Simulation summary

formula & symmetry & functional & work function φ [eV] \\
\hline
Ni$_{3}$CoMg$_{2}$(10$\bar{1}$0) surface & P6$_{3}$/mmc & r²SCAN & 3.90 \\